HfSiC2 in P3m1 | PBE | hole conductivity effective mass (directional harmonic mean): 0.550 m0
InGaAl2Sb4 in Cm, #8 | r²SCAN | hole conductivity effective mass (directional harmonic mean): 0.133 m0